Formula  Symmetry  Case  Method  Remark  Result
W2Ge3  C2/m  -  PET-OMAD-S (machine-learned potential)  without LO-TO splitting  maximum zone-center phonon frequency (no LO-TO splitting) 283 cm⁻¹
Na3InCl6  R3  at 2 GPa  hybrid DFT (HSE06)  -  atomic volume 24 A^3/atom